Simulation summary

Mg₂PdSn₂ in I4₁/amd, no. 141, (101) facet, 9.1 Å thick layer | sX-LDA | work function 3.96 eV
Co₂Cu₅ in R-3m, no. 166, gallium on the cobalt site, 25% Ga-doped | vdW-DF-cx | density of states within about 0.4 eV of the Fermi energy 0.539 states/eV per atom | spin polarisation near the Fermi level -38.87 % | net spin magnetic moment per cell 4.514 Bohr magnetons | max. atomic spin moment ms 1.588 Bohr magnetons
WSO2 in Cmmm | PBEsol (remark: doubtful: the cell and its end members may not have kept one structure) | excess enthalpy over a mechanical mixture of P6/mmm WO₃ and P6/mmm WS₃ 247.8 meV per atom
Ba₂CuWO₆ in I4/mmm, no. 139, nitrogen on the oxygen site (5-fold site), substituted fraction x = 1/24 | r2SCAN | lattice constant a 5.820 Å | c-axis length 7.840 Å | mean shortest interatomic distance from the doping site 1.799 Å | relative change in volume per atom -1.524 %
BaAuGe2 in Cmcm | r2SCAN | lattice constant a 4.809 Å | b 18.36 Å | c-axis length 4.476 Å | ρ 8.062 g cm⁻³ | avg. NN distance rNN 2.811 Å | shortest interatomic distance 2.603 Å
CaBi₂O₆ in P-31m, no. 162 | TPSS | calculated min. direct gap 1.819 eV
Y₂NiZn in Fm-3m, no. 225, platinum on the nickel site, substituted fraction x = 1/8 | HSE06 | substitution energy -2.14 eV
ordered TiTa₀.₅Nb₀.₅C₂ in I4/mmm, no. 139 | r2SCAN | density of states within about 0.4 eV of the Fermi energy 0.284 states/eV per atom
YPtAg₂ in I4/mmm, no. 139, (100) facet, 8.0 Å thick layer | HSE06 | calculated VBM–CBM gap 0.00 eV
Pd₇AgSe₂ in I4/mmm, no. 139, neutral palladium vacancy defect (11-fold site), 30-atom simulation cell | r2SCAN | average outward displacement of the defect's nearest neighbors -0.030 Å | displacement d_max of the most displaced host atom 0.208 Å
NbMn₂S₆, arsenic on the sulfur site (next to 1 Mn and 2 Nb) in a sheet, substituted fraction x = 1/18 | r2SCAN (remark: doubtful) | net spin magnetic moment per cell 16.5 Bohr magnetons
CeIrGe₃ in I4mm, no. 107, (100) facet, 4.4 Å thick layer | HSE06 | magnetization M 0.19 μ_B/atom
magnesium titanate in P-1, no. 2, (100) facet, 15.1 Å thick layer | HISS | calculated VBM–CBM gap 6.05 eV; vs expt.: bulk MgTiO3 (R-3): band gap 3.7 eV (298 K)
Ti₃TaC₂ in R-3m, no. 166, neutral carbon vacancy defect (next to 2 Ta and 4 Ti), 24-atom simulation cell | PBEsol | density of states within about 0.4 eV of the Fermi energy 0.722 states/eV per atom
Pt₂Au in I4/mmm, no. 139, (110) facet, 9.9 Å thick layer | vdW-DF-cx | work function 5.75 eV
YScO3 in R3, La substituting for Sc (site 2 of 2), 1 in 8 | r2SCAN | substitution energy 0.15 eV
ordered Cd₀.₂₅Hg₀.₇₅Se₀.₂₅Te₀.₇₅ in R3m, no. 160, bismuth on the tellurium site, substituted fraction x = 1/12 | r2SCAN | calculated energy separation between the highest filled and lowest empty states 0.000 eV
ZrTiN in C2/m, no. 12 | vdW-DF-C09 | density of states within about 0.2 eV of the Fermi energy 0.881 states/eV per atom
NbWMo₁₄ in P4/mmm, no. 123, neutral molybdenum vacancy defect (site 5 of 5), 32-site supercell, all Δμ = 0 relative to the elemental phases | HSE06 (remark: doubtful: it includes the strain energy of another functional's geometry) | E_f 3.81 eV
lanthanum iodide in Cmcm, no. 63, two-dimensional crystal, 3-layer-thick film | r2SCAN+D4 | energy of cleavage 0.18 J/m²
Mg₃ZrIr₄ in P4/mmm, no. 123, neutral magnesium vacancy defect (site 3 of 3), 32-atom simulation cell | HSE12s | density of states within about 0.4 eV of the Fermi energy 0.327 states/eV per atom
MnPd₄ in I4/m, no. 87, (110) facet, 4.3 Å thick layer | r2SCAN+SOC (remark: not the ground state) | surface energy 1.87 J/m²
Mg₅Pt₃ in I4/mcm, no. 140, (101) facet, 7.0 Å thick layer | HISS (remark: doubtful) | density of states within about 0.2 eV of the Fermi energy 0.317 states/eV per atom
Nb2Au3 in I4/mmm | r2SCAN | density of states within about 0.2 eV of the Fermi energy 0.648 states/eV per atom